{"formula": "Ta2NiB2", "sg": "P4/mbm", "xc": "r²SCAN", "N(EF) with SOC [per eV per atom]": 0.47, "binding energy per atom relative to free atoms (SOC included) [eV per atom]": 7.07}
{"formula": "Hf9W4Fe", "sg": "P63/mmc", "xc": "r²SCAN", "N(EF) with SOC [per eV per atom]": 0.98, "binding energy per atom relative to free atoms (SOC included) [eV per atom]": 6.43}
{"formula": "YPd9Sn2", "sg": "P4/mmm", "xc": "r²SCAN", "N(EF) with SOC [per eV per atom]": 0.16}
{"formula": "Sr2Mg6RhIr", "sg": "Fm-3m", "xc": "r²SCAN", "N(EF) with SOC [per eV per atom]": 0.42}
{"formula": "Sc3HfBi4", "sg": "Cmmm", "xc": "r2SCAN+rVV10", "N(EF) with SOC [per eV per atom]": 0.38}
{"formula": "La3CuSn3", "sg": "C2/m", "xc": "r²SCAN", "N(EF) with SOC [per eV per atom]": 0.46}
{"formula": "CaMnIrP2", "sg": "I-4m2", "xc": "r²SCAN", "N(EF) with SOC [per eV per atom]": 0.26, "binding energy per atom relative to free atoms (SOC included) [eV per atom]": 4.57}
{"formula": "BaCaAu2Al2", "sg": "P-3m1", "xc": "r²SCAN", "N(EF) with SOC [per eV per atom]": 0.73}
{"formula": "Bi3Te", "sg": "Pmm2", "xc": "r2SCAN+rVV10", "N(EF) with SOC [per eV per atom]": 0.57}
{"formula": "Pt7Ga3", "sg": "C2/m", "xc": "r²SCAN", "N(EF) with SOC [per eV per atom]": 0.37}
{"formula": "Pd5Bi4", "sg": "C2/m", "xc": "r²SCAN", "N(EF) with SOC [per eV per atom]": 0.46}
{"formula": "ZrIr", "sg": "Cmcm", "xc": "r²SCAN", "N(EF) with SOC [per eV per atom]": 0.57, "binding energy per atom relative to free atoms (SOC included) [eV per atom]": 6.92}
{"formula": "PbTe3", "sg": "Im-3m", "xc": "r2SCAN+rVV10", "N(EF) with SOC [per eV per atom]": 0.43}
{"formula": "Pd2Au", "sg": "Immm", "xc": "r²SCAN", "N(EF) with SOC [per eV per atom]": 1.27}
{"formula": "InGaSn2", "sg": "P4/mmm", "xc": "r²SCAN", "N(EF) with SOC [per eV per atom]": 0.47}
{"formula": "Rh2PtGe4", "sg": "C2/m", "xc": "r²SCAN", "N(EF) with SOC [per eV per atom]": 0.34}
{"formula": "Ga3Sn", "sg": "Cmcm", "xc": "r²SCAN", "N(EF) with SOC [per eV per atom]": 0.42}
{"formula": "Ta6RhPd", "sg": "Pm-3", "xc": "r²SCAN", "N(EF) with SOC [per eV per atom]": 0.66}
{"formula": "La2Ni3PtGe4", "sg": "P-4m2", "xc": "r²SCAN", "N(EF) with SOC [per eV per atom]": 0.52}
{"formula": "YScAu4Ga2", "sg": "R-3m", "xc": "r²SCAN", "N(EF) with SOC [per eV per atom]": 0.44}
{"formula": "ZrTaSi", "sg": "I4/mmm", "xc": "r²SCAN", "N(EF) with SOC [per eV per atom]": 0.45, "binding energy per atom relative to free atoms (SOC included) [eV per atom]": 6.68}
{"formula": "TaPdB", "sg": "Cmcm", "xc": "r²SCAN", "N(EF) with SOC [per eV per atom]": 0.35}
{"formula": "SrAgSb2", "sg": "P4/nmm", "xc": "r2SCAN+rVV10", "N(EF) with SOC [per eV per atom]": 0.55}
{"formula": "Bi2MnIrO8", "sg": "Cmmm", "xc": "r2SCAN+U", "N(EF) with SOC [per eV per atom]": 0.25}
{"formula": "Hf2Ti4C3P3", "sg": "C2/c", "xc": "r²SCAN", "N(EF) with SOC [per eV per atom]": 0.55, "binding energy per atom relative to free atoms (SOC included) [eV per atom]": 6.44}
{"formula": "SrAu2In2", "sg": "I4/mmm", "xc": "r²SCAN", "N(EF) with SOC [per eV per atom]": 0.48}
{"formula": "ScHf2TiN4", "sg": "P2/m", "xc": "r²SCAN", "N(EF) with SOC [per eV per atom]": 0.30, "binding energy per atom relative to free atoms (SOC included) [eV per atom]": 6.97}
{"formula": "TiPt4Al3", "sg": "Pmma", "xc": "r²SCAN", "N(EF) with SOC [per eV per atom]": 0.43, "binding energy per atom relative to free atoms (SOC included) [eV per atom]": 5.49}
{"formula": "La2Ir", "sg": "Pnma", "xc": "r²SCAN", "N(EF) with SOC [per eV per atom]": 0.82, "binding energy per atom relative to free atoms (SOC included) [eV per atom]": 5.36}
{"formula": "Zr2Bi", "sg": "C2/m", "xc": "r²SCAN", "N(EF) with SOC [per eV per atom]": 0.45}
{"formula": "Sr2Pd3AlSn4", "sg": "P-4m2", "xc": "r²SCAN", "N(EF) with SOC [per eV per atom]": 0.40}
{"formula": "La3Zn4Sn4", "sg": "C2/m", "xc": "r²SCAN", "N(EF) with SOC [per eV per atom]": 0.30}